[RPBE//rev-vdW-DF2] reaction Mo((CH3)3CN)2(N(CH3)2)2(g) + 6 O2(g) → Mo(s) + 12 CO(g) + 15 H2(g) + 2 N2(g) (remark: this method missed its lab check, putting depositions too far uphill): reaction energy (electronic) = -5.48 eV, reaction free energy ΔG(T = 200 °C, p_i = 1 bar for each gas) = -23.46 eV, reaction free energy ΔG(T = 300 °C, p_i = 1 bar for each gas) = -26.45 eV, reaction free energy ΔG(T = 400 °C, p_i = 1 bar for each gas) = -29.48 eV
[rev-vdW-DF2] reaction 1/2 [RhCl3]2(g) → Rh(s) + 3/2 Cl2(g) (remark: this method missed its lab check, putting depositions too far uphill): reaction energy (electronic) = 0.88 eV, reaction free energy ΔG(T = 200 °C, p_i = 1 bar for each gas) = 0.34 eV, reaction free energy ΔG(T = 300 °C, p_i = 1 bar for each gas) = 0.24 eV, reaction free energy ΔG(T = 400 °C, p_i = 1 bar for each gas) = 0.14 eV
[rev-vdW-DF2] reaction Ru(CH2CHCHCH2)(CO)3(g) + 4 (CH3)2NNH2(g) → Ru(s) + 4 CH3NCH2(g) + 4 HCN(g) + 3 CO(g) + 7 H2(g) (remark: this method missed its lab check, putting depositions too far uphill): reaction energy (electronic) = 9.70 eV, reaction free energy ΔG(T = 200 °C, p_i = 1 bar for each gas) = -1.37 eV, reaction free energy ΔG(T = 300 °C, p_i = 1 bar for each gas) = -3.23 eV, reaction free energy ΔG(T = 400 °C, p_i = 1 bar for each gas) = -5.10 eV